Computed values

V2Ru3 (space group I4/mmm), neutral V vacancy, 25-atom cell; HSE06; N(E) within ~0.4 eV of E_F: 0.407 states/eV per atom
Ag3Au13 (space group Amm2), neutral Ag-on-Au antisite (site 7 of 7), 32-atom host supercell, Au-rich regime; SevenNet-0 (machine-learned potential); formation energy E_f: 0.08 eV
Zr3S2Se3Te (space group Cm), sheet, 1 layer; rVV10; E_vac − E_VBM: 5.26 eV
Ba2O4V (space group I4/mmm); SevenNet-l3i5 (machine-learned potential); arithmetic mean of the Voigt and Reuss shear moduli: 39.28 GPa; Young's modulus E in the Hill approximation: 100.8 GPa; C11: 127.7 GPa; C12: 59.33 GPa; C13: 49.50 GPa; C33: 123.5 GPa
Ge7Si3 (space group I-4m2), In on the Ge site (site 3 of 4), substituted fraction x = 1/21; HSE06; calculated HOMO-LUMO energy gap ΔE_HL: 0.000 eV
CuInSc (space group P6_3/mmc), neutral vacancy on the Cu sublattice, 36-atom simulation cell; BEEF-vdW; N(E) within ~0.4 eV of E_F: 0.748 states/eV per atom
BPt2 (space group P6_3/mmc), Ir on the Pt site, substituted fraction x = 1/16; r2SCAN; N(E) within ~0.4 eV of E_F: 0.474 states/eV per atom
Al2Ru (space group Fddd), C on the Al site, substituted fraction x = 1/32; r2SCAN; substitutional energy: 4.62 eV
BaO3Pd (space group P6_3mc); SevenNet-l3i5 (machine-learned potential); C44: 9.15 GPa; Poisson's ratio (Hill): 0.351
plutonium(III) oxysulfide (space group P-3m1), neutral vacancy on the O sublattice, 30-atom simulation cell; TM; net spin magnetization integrated over the cell: 61.94 Bohr magnetons; maximum local spin moment: 5.110 Bohr magnetons
B4ReU (space group Cmmm); r2SCAN; V/N: 10.2 Å3/atom
CrMo2O6V (space group R3), Mn on the Cr site, substituted fraction x = 1/4; PBEsol; a: 4.605 angstrom; lattice parameter c: 15.69 angstrom; average of the 6 shortest interatomic distances from the doping site: 1.987 angstrom; relative variation of the volume per atom: -0.225 %
rock-salt ScSe (space group Fm-3m), N substituting for Se, 1 in 16; r2SCAN+SOC (remark: doubtful); substitutional energy: -0.05 eV
MgSSe3Zn3 (space group Cm), Sb on the Mg site, substituted fraction x = 1/4; PBEsol; calculated widest DOS gap near the Fermi level E_F: 0.724 eV; calculated HOMO-LUMO energy gap ΔE_HL: 0.000 eV
Mg12AuIn3 (space group P4/mmm), Pb substituting for In (site 1 of 2), 1 in 6; TM (remark: doubtful: it includes the strain energy of another functional's geometry); substitutional energy: 0.10 eV
BrHSZr (space group R3m), sheet, N = 2 layers; vdW-DF3-opt1 (remark: doubtful); E_vac − E_VBM: 6.86 eV
AgCu2Sn4 (space group R-3m), (10-11) slab, 3.7 Å thick layer; HSE06 (remark: doubtful); N(E) within ~0.2 eV of E_F: 0.332 states/eV per atom
pyrochlore gadolinium zirconate, P on the O site (next to 4 Gd), substituted fraction x = 1/28; PBEsol; average of the 4 shortest interatomic distances from the doping site: 2.653 angstrom; relative variation of the volume per atom: 5.869 %
AlIn5Sb6 (space group P31m); r2SCAN; mass density: 5.393 g/cc; mean distance to the closest neighbouring atom: 2.769 angstrom; a: 7.924 angstrom; lattice parameter c: 7.540 angstrom; mean separation ⟨d⟩ between indium and its 4 closest neighbors: 2.836 angstrom; mean separation ⟨d⟩ between aluminum and its 4 closest neighbors: 2.688 angstrom
Ca3As2P (space group P-62m); r2SCAN; V/N: 25.6 Å3/atom
PbCdSn2Se4 (space group C2/m); r2SCAN; m_e*: 0.18 mₑ
Cu3SiY2 (space group Fmmm), neutral vacancy on the Y sublattice (next to 8 Cu and 4 Si), relative to the pure elements, supercell of 36 atoms; PBEsol; formation energy E_f: 3.92 eV
Cl5Cs3Mn (space group I4/mcm), neutral Cl self-interstitial, relative to the pure elements, supercell of 36 atoms; r2SCAN; formation energy E_f: -0.24 eV
Se8TaZr3, neutral vacancy on the Zr sublattice (site 2 of 2) in a sheet, relative to the pure elements, supercell of 36 atoms; optPBE-vdW (remark: doubtful: it includes the strain energy of another functional's geometry); formation energy E_f: 5.57 eV
La4Mg4N4O3S (space group Cm); PBEsol; m_e*: 0.43 mₑ
Pd4Cu3Al2 (space group P-3m1); r2SCAN; formation energy from the elements: -0.54 eV/atom
fluorite-type In2Pt, Na on the In site, substituted fraction x = 1/16; vdW-DF3-opt2; N(E) within ~0.4 eV of E_F: 0.385 states/eV per atom
InNi3Se2Sn (space group R-3m), neutral Sn-on-In antisite, relative to the pure elements, supercell of 28 atoms; r2SCAN; formation energy E_f: 0.50 eV
PdPtSc2 (space group P4/mmm), neutral Pd-on-Pt antisite, relative to the pure elements, supercell of 32 atoms; MACE-MPA-0 (machine-learned potential); formation energy E_f: 0.67 eV
MgIrCoAl (space group F-43m), (110) surface, 4.2 Å film; PBEsol; mean distance to the closest neighbouring atom: 2.526 angstrom; separation of the film's two opposite outermost atomic planes: 3.244 angstrom; separation of the closest pair of atoms: 2.498 angstrom
Au2CaMg2 (space group P4/mmm), neutral Mg-on-Au antisite, 30-atom simulation cell; r2SCAN; N(E) within ~0.4 eV of E_F: 0.444 states/eV per atom
titanium aluminide (space group P3m1), neutral vacancy on the Al sublattice (site 2 of 5), 40-atom simulation cell; HSEsol; N(E) within ~0.4 eV of E_F: 0.623 states/eV per atom